α-cristobalite SiO2(101) with 4.9 single silanols per nm², O atom (in ClH2OSi; bonded to H and Si; accepting an H bond from O, donating an H bond to O) of the adsorbed product of the step O-SiHCl2* + H2O → O-SiHCl(OH)* + HCl (earlier: SiHCl3 binds at O-H and loses Cl as HCl), coverage 0.61 per nm²
functional: r2SCAN+rVV10
remark: the product may have lower forms
bond length O-H: 0.98 Å
bond length O-Si: 1.63 Å
hydrogen-bond length from H to its acceptor (accepted from O): 1.86 Å
hydrogen-bond length from H to its acceptor (donated to O): 1.88 Å
height above the adsorbate-free surface's top heavy atom: 1.1 Å

Al2O3 (amorphous, 7.2 surface OH per nm²), surface O atom (bonded to H and Al, and to Si of the adsorbate; 0.2 Å below the adsorbate-free surface's top heavy atom) beside intact adsorbed SiF4, coverage 0.90 per nm²
functional: r2SCAN+rVV10
remark: one small patch, and a learned potential made the glass; the surface is metastable, as it has a lower form; a bond of the surface opens
bond length O-H: 0.97 Å
bond length O-Al: 1.89 Å
bond length O-Si (to the adsorbate): 1.75 Å

pristine monoclinic HfO2(-111), surface O atom (bonded to H and 2 Hf; donating an H bond to F; 0.1 Å above the adsorbate-free surface's top heavy atom) beside reacted HF (split into F (on Hf) and H (on O)), coverage 0.76 per nm²
functional: r2SCAN+rVV10
remark: other products may be lower
bond length O-H: 0.97 Å
shortest bond length O-Hf: 2.14 Å
longest bond length O-Hf: 2.19 Å
hydrogen-bond length from H to its acceptor (donated to F): 1.98 Å

amorphous InGaZnO4 with 6.9 OH per nm², surface O atom (bonded to H and Ga, and to Sn of the adsorbate; 0.8 Å below the adsorbate-free surface's top heavy atom) beside reacted Sn(NMe2)4 (turned into C8H25N4Sn (with H from the slab, on Ga and O)), coverage 0.86 per nm²
functional: r2SCAN+rVV10
remark: one small patch, and a learned potential made the glass; the surface is metastable, as it has a lower form; other products may be lower
bond length O-H: 0.97 Å
bond length O-Ga: 2.02 Å
bond length O-Sn (to the adsorbate): 2.10 Å

Si(100)-(2×1):H,OH with one of each on every dimer and all OH along the same edge of the row, O atom (in C2H4O2; bonded to H and C) of reacted acetic acid (inserted into a surface Si-Si bond), coverage 0.85 per nm²
functional: r2SCAN+rVV10
remark: other products may be lower
bond length O-H: 0.97 Å
bond length O-C: 1.41 Å
height above the adsorbate-free surface's top heavy atom: 0.2 Å